When Al₂Cr₃B₂ in Cmmm, #65 is calculated with DFT-r2SCAN, the slope of ln(magnetic moment) vs. ln(volume) is 2.31 and the hydrostatic bulk modulus is 158 GPa.